Calculated properties

r²SCAN+D3(BJ) predicts that monoclinic TiZrSeTe₃ (Pm) has an average DOS within approximately ±0.4 eV of the Fermi level of 0.357 states/eV per atom. PBEsol predicts that AgAuC2O6 (R-3) (1 + 1 superlattice) (remark: doubtful: the average over energy may be far from the value at the Fermi level itself, and can even change the other way) has an average DOS within approximately ±0.4 eV of the Fermi level of 0.495 states/eV per atom. rVV10 gives orthorhombic CoScBC (Pmm2) (periodic 1/1 multilayer) an average DOS within approximately ±0.4 eV of the Fermi level of 0.559 states/eV per atom. LDA gives orthorhombic InZnPO (Pmc2₁) an average DOS within approximately ±0.4 eV of the Fermi level of 0.104 states/eV per atom. LDA gives CoCuPtAl2 (Pmm2) (1 + 1 superlattice) an average DOS within approximately ±0.4 eV of the Fermi level of 0.559 states/eV per atom. HSE06 gives tetragonal Ni₂PtPdGe₂ (P4mm) (periodic 1/1 multilayer) an average DOS within approximately ±0.4 eV of the Fermi level of 0.140 states/eV per atom. r²SCAN predicts that hexagonal GaAl₄Mn₂Ge (P-6m2) (periodic 1/1 multilayer) (remark: doubtful) has an average DOS within approximately ±0.4 eV of the Fermi level of 0.402 states/eV per atom, a spin polarization ratio near the Fermi energy of -2.32 % and a largest single-site spin moment (m_max) of 2.488 Bohr magnetons. WC gives hexagonal AgHf₂N (P6₃/mmc) an average DOS within approximately ±0.4 eV of the Fermi level of 0.528 states/eV per atom. PBEsol+SOC predicts that TiNbCu4Al2 (P4/mmm) (1 + 1 superlattice) has an average DOS within approximately ±0.4 eV of the Fermi level of 0.592 states/eV per atom, a largest single-site spin moment (m_max) of 0.443 Bohr magnetons and a magnitude of the largest atomic orbital magnetic moment of 0.007 Bohr magnetons. r²SCAN+SOC gives tetragonal WMoB (P4/nbm) (periodic 2/2 multilayer) an average DOS within approximately ±0.4 eV of the Fermi level of 0.539 states/eV per atom. PBEsol gives tetragonal Cs₂Cd₂SbBi (P4mm) (remark: doubtful: the k-mesh, or the interpolation on it, may be too coarse) an average DOS within approximately ±0.4 eV of the Fermi level of 0.132 states/eV per atom. PBEsol predicts that orthorhombic Cu₂Ag (Cmcm) has an average DOS within approximately ±0.4 eV of the Fermi level of 0.284 states/eV per atom. HSE06 predicts that tetragonal CuZrSiP (P4/nmm) has an average DOS within approximately ±0.4 eV of the Fermi level of 0.131 states/eV per atom. r²SCAN+rVV10 predicts that ZnWN2 (P63mc) has an average DOS within approximately ±0.4 eV of the Fermi level of 0.040 states/eV per atom. rev-vdW-DF2 gives 1T-MnSe₂ an average DOS within approximately ±0.4 eV of the Fermi level of 0.596 states/eV per atom, a spin polarization ratio near the Fermi energy of -24.40 % and a largest single-site spin moment (m_max) of 2.771 Bohr magnetons. Experiment gives MnSe2 (cubic, Pa-3) an ordered moment of 5 μB (for Mn, 4.2 K). r²SCAN predicts that tetragonal TaSbRh₆ (P4/mmm) (periodic 1/1 multilayer) has an average DOS within approximately ±0.4 eV of the Fermi level of 0.617 states/eV per atom. AM05 predicts that orthorhombic RhNiTa₂ (Pmm2) (periodic 1/1 multilayer) has an average DOS within approximately ±0.4 eV of the Fermi level of 0.948 states/eV per atom. LDA gives L12 Pd₃Ti (remark: doubtful: the average over energy may be far from the value at the Fermi level itself, and can even change the other way) an average DOS within approximately ±0.4 eV of the Fermi level of 0.928 states/eV per atom. AM05 predicts that orthorhombic Ni₂Cr₂WMo (Imm2) (periodic 1/1 multilayer) has an average DOS within approximately ±0.4 eV of the Fermi level of 1.125 states/eV per atom. r²SCAN predicts that orthorhombic Pt₂NiCo (Pmmm) (periodic 2/2 multilayer) has an average DOS within approximately ±0.4 eV of the Fermi level of 0.932 states/eV per atom, a spin polarization ratio near the Fermi energy of -61.15 % and a largest single-site spin moment (m_max) of 2.147 Bohr magnetons. WC predicts that Pt6AgAu (P4/mmm) (1 + 1 superlattice) has an average DOS within approximately ±0.4 eV of the Fermi level of 0.996 states/eV per atom. PBEsol predicts that tetragonal MoSnO₄ (I4₁md) has an average DOS within approximately ±0.4 eV of the Fermi level of 0.286 states/eV per atom, a spin polarization ratio near the Fermi energy of 31.02 % and a largest single-site spin moment (m_max) of 1.583 Bohr magnetons. TM predicts that tetragonal Al₄Au₃SrBaAs (P-4m2) (periodic 2/2 multilayer) has an average DOS within approximately ±0.4 eV of the Fermi level of 0.482 states/eV per atom. TASK predicts that tetragonal Al₂Co₂Sc (I4/mmm) has an average DOS within approximately ±0.4 eV of the Fermi level of 0.535 states/eV per atom.